Simulation summary

compound  case  method  remark  IR intensity per cell with the field normal to the surface [km/mol]
Ge(100)-(2×1), with one OH and one H on each dimer, and every OH on the same side of the row  band of the rock of CH3 bonded to Si (mixed with the antisymmetric Si-C stretch of CH3 bonded to Si; the 3rd highest in wavenumber of 3 such; 3 modes per cell) at the reacting site after the step O-H* + SiMe3(NMe2) → O-SiMe3* + HNMe2, 1.3 nm² cell  r2SCAN+rVV10  not checked against measurements; this method's intensities are noisy on Si and Ge, and weak ones by twofold or more; the product may have lower forms  0.4